First-principles data

compound, case, theory, remark, result
O-site C with added H close to the a-SiO₂/a-InGaZnO₄ interface, "within non-crystalline InGaZnO₄, 2.5 Å from interface no. 2", HSE06, one site in one model; the passivant doesn't stay bonded at the defect; this method missed its lab check, isotropic 115In hyperfine parameter at the most spin-polarized atom in charge state +6 7161.1 MHz
V_Ga near the interface of Al₂O₃ with the As-terminated (001) face of In₀.₅Ga₀.₅As, "IF 1, upper As-terminated (001) In₀.₅Ga₀.₅As face against Al₂O₃, depth 2.4 Å in In₀.₅Ga₀.₅As, NN: 4 As", HSE06, one site in one model; the carrier is trapped on other atoms nearby; this method missed its lab check, isotropic 115In hyperfine parameter at the most spin-polarized atom in charge state -2 4045.9 MHz
As vacancy complexed with F near the interface of coherently strained In₀.₅Ga₀.₅As on InP(001), 0.8 angstroms inside the In₀.₅Ga₀.₅As from interface 1, HSE06, one site in one model; this method missed its lab check, isotropic 115In hyperfine parameter at the most spin-polarized atom in charge state +1 1053.2 MHz
oxygen vacancy near the interface between Al₂O₃ and In-terminated InP(001), "0.1 Å into the amorphous Al2O3 from interface 1, the upper cation-terminated (001) face of InP against Al2O3, at a site bonded to 1 Al + 2 In", HSE06, one site in one model; this method missed its lab check, isotropic 115In hyperfine parameter at the most spin-polarized atom in charge state +1 612.1 MHz